Calculated properties

Crystal & Case & Functional & Remark & Result \\
\hline
atomic H adsorbed on Al/Ni-terminated NiAl(110) precovered with 6.4 Al(CH3) per nm² & 0.94 nm² cell & r2SCAN+rVV10//rev-vdW-DF2 & the same calculation in rev-vdW-DF2 missed its lab check on clean surfaces & E_form (ref. H₂(g)) -0.19 eV; change in adsorbate binding energy from the clean surface (positive = weakened, negative = strengthened) 0.26 eV \\
Ga vacancy near the interface of Al2O3 on GaN(0001) & 3.4 Å into the GaN from interface 1, the Ga face, (0001), of GaN against Al2O3, at a site bonded to 4 N, Fermi level at the VBM of GaN, against α-Ga & HSE06 & one site in one model; a hybrid's energy for a metal is a doubtful reference; not checked against measurements & formation energy, charge state 0 7.77 eV; formation energy, charge state -1 9.32 eV; formation energy, charge state -2 11.14 eV \\
TaCp2 adsorbed on Si-terminated TaSi2(10-12) & - & optB88-vdW//rev-vdW-DF2 & the same calculation in rev-vdW-DF2 missed its lab check & formation energy E_f with respect to solid tantalum and gaseous CH₄ and H₂ 9.89 eV \\
NiCp adsorbed on Ni/Si-terminated NiSi(010) (axes b < a < c) & - & RPBE//rev-vdW-DF2 & the same calculation in rev-vdW-DF2 missed its lab check & formation energy E_f with respect to solid nickel and gaseous CH₄ and H₂ 5.57 eV \\
CCHCHCCHC adsorbed on Rh(111) precovered with 4.0 N per nm² & 1.01 nm² cell & RPBE//rev-vdW-DF2 & the same calculation in rev-vdW-DF2 missed its lab check on clean surfaces; the layer rearranges into a higher form than its reference, and a lower one may exist & E_f (vs. CH₄(g), H₂(g)) 9.22 eV; change in adsorbate binding energy from the clean surface (positive = weakened, negative = strengthened) 0.89 eV \\
molecular N₂ interstitial defect in a-InGaZnO₄ cooled at a rate of 3 K ps⁻¹ & at a site beside a void where it rests at charge 0 as an N2 molecule, with N bonded to no metal, and N bonded to no metal, Fermi level at the conduction band minimum, against N2 gas & r2SCAN & a learned potential made the glass; not checked against measurements; without dispersion; one site in one model & formation energy of the defect in the 0 charge state 1.25 eV \\
Ru(acac)(CO)2 adsorbed on Al-terminated RuAl(100) & acac: acetylacetonate & r2SCAN+rVV10//rev-vdW-DF2 & the same calculation in rev-vdW-DF2 missed its lab check & E_f (vs. Ru(s), CH₄(g), H₂O(g), H₂(g)) 6.64 eV \\
(N₂)_i in amorphous In–Ga–Zn–O (In:Ga:Zn = 2:1:3) & mean over sites beside voids, Fermi level at the conduction band minimum, against N2 gas & r2SCAN & a learned potential made the glass; not checked against measurements; without dispersion & formation energy of the defect in the 0 charge state 1.39 eV \\